Task: estimate the HSE06 on r²SCAN geometries result for an O atom (bonded to 2 Ga and 1 Zn at 1.83 to 2.01 Å) in InGaZnO4 in a low-density amorphous state at 4.75 g/cm³ (defect-free, quenched sample 6) (remark: such values missed their lab check; a learned potential made the glass).
Answer: ¹⁷O C_Q 6.01 MHz

Q: What does r²SCAN-D4/SMD//B3LYP-D4 give for H3PO4-induced cleavage of the Si–H bond in a Si(OSiH3)3-H cluster representing native silicon oxide in water (3 further explicit waters, etchant at 1 mol/L, associative path) (remark: this method missed its lab check)?
A: The G(reactant complex) − G(separated reactants) at 25 °C is 33.7 kJ mol⁻¹, the free energy ΔG of the reaction intermediate referenced to infinitely separated reactants (adduct, 25 °C) is 58.7 kJ mol⁻¹, the ΔG_TS2 (Si-H breaking + H transfer, T = 25 °C, relative to the free reactants) is 87.0 kJ mol⁻¹ and the Gibbs free energy of the product complex relative to the separated reactants at 25 °C is -72.5 kJ mol⁻¹.